formula	space group	system	method	lowest optical phonon frequency at Γ (imaginary shown as negative) [cm^-1]
barium calcium copper silicide (BaCaCu4Si4)	No. 65	-	GGA-PBEsol	68.34
rhombohedral BiBaO3	No. 148	+1.6% [0001] uniaxial strain, lateral dimensions fixed	PET-OMat-S (machine-learned potential)	-52.38